gaseous YCl2(OEt)⁺, doublet, cation of: dichloro(ethoxo)yttrium
functional: ωB97X-D3(BJ)
zero-point energy: 1.864 eV

a-In–Ga–Zn–O with cation ratio In:Ga:Zn = 3:1:2, In atom (bonded to 6 O at 2.06 to 2.41 Å), no defects, quench #1
functional: r²SCAN with semicore states
remark: such values missed their lab check, which had only other elements; a learned potential made the glass
¹¹⁵In C_Q: 289 MHz

ullmannite-type PdSbSe, DFT-r2SCAN optimised crystal structure
functional: r²SCAN + Boltzmann transport with a constant relaxation time
remark: this method missed its lab check on Hall coefficients for a constant mean free path; the mean Hall coefficient's sign depends on the scattering that is assumed
ordinary Hall coefficient for ω_cτ ≪ 1 at 295 K (R_H < 0 for electrons): -8.24 ×10⁻¹⁰ m³/C

thermal ALD of iridium films on Ir(111) from Ir(CH2CHCH2)3, with O2 as the second reactant, doses: 10 Pa for 2 s then 100 Pa for 10 s, with 5 s purges
functional: a mean-field microkinetic model on optB88-vdW//rev-vdW-DF2 (worse than guessing on published processes)
remark: this model missed its lab check; the precursor already loosens a ligand as it lands; the model has no sink for the precursor's carbon, so any that stays limits growth; no sign that the precursor is stable; near this end, the outcome rests on a by-product's vapour pressure, which is very unsure
ALD window upper limit (scan range 50–400 °C): 350 °C

Sr-deficient perovskite SrTiO3 with 1 Sr-site vacancy and 1 Sr-site Ti per 4 f.u., relaxed to zero stress, lowest-energy configuration sampled, SG P1
functional: HSE06 on r²SCAN+rVV10 geometries
remark: not checked against measurements
theoretical bandgap: 4.3 eV

neutral Y atom interacting with a neutral Te atom in vacuum, lowest state found, positive when the dipole vector (− to +) points toward Te
functional: scalar-relativistic r²SCAN
dipole moment at R = 0.8 Å: -3.29 D
dipole moment at R = 0.9 Å: -3.48 D
dipole moment at R = 1 Å: -3.62 D
dipole moment at R = 1.1 Å: -3.46 D
dipole moment at R = 1.2 Å: -0.59 D
dipole moment at R = 1.3 Å: -0.98 D

amorphous SiO2 with 4.1×10¹⁴ OH/cm², reaction O-[C6H15Si]* + HfCp(NMe2)3 → O-Hf(C5H5)(NMe2)2* + [C6H15Si]NMe2 (HfCp(NMe2)3 = (cyclopentadienyl)tris(dimethylamido)hafnium) at a full inhibitor layer of butyl(dimethylamino)dimethylsilane (bound by SiMe2(nBu)(NMe2) + H* → SiC6H15* + C2H7N; 2.1 per nm²), less one molecule per cell,, in-plane cell area 1.45 nm², pressure of the gas 10 Pa
functional: transition-state theory on optB88-vdW//r²SCAN+rVV10
remark: not checked against measurements; from a constrained structure, not a true saddle; one patch of a glass that a learned potential made; the separated products may be too high; the slab has a lower form; with estimated vibrations
log10 of the net turnover frequency in s⁻¹ at 150 °C, neglecting competing reactions: -11.5
log10 of the net turnover frequency in s⁻¹ at 250 °C, neglecting competing reactions: -9.8
log10 of the net turnover frequency in s⁻¹ at 350 °C, neglecting competing reactions: -8.8

the gas-phase dissociative electron attachment e⁻ + GeHF2 → GeHF + F⁻
functional: r²SCAN-D4//ωB97X-D3(BJ)
remark: not checked against measurements
0 K thermochemical limit for the reaction: 0.76 eV